Computed values

| formula | system | theory | remark | segregation energy from the same defect in bulk NiSi2 (negative if bound) [eV] |
|---|---|---|---|---|
| diffusion of the Ni self-interstitial along the Σ5 (210)[001] symmetric tilt grain boundary in fluorite NiSi2 | - | r²SCAN | not checked against measurements | -2.50 |
| diffusion of the Ni self-interstitial along the coincidence interface of Si-terminated NiSi2(111) with Si-terminated 3C-SiC(111) | surface cell ratio 9:13, misorientation 13.9°, ε1 = 2.9% and ε2 = 2.9% in SiC | RPBE | the same calculation in r2SCAN missed its lab check; an idealized interface; the defect's lowest form includes an antisite, and might come apart | -1.54 |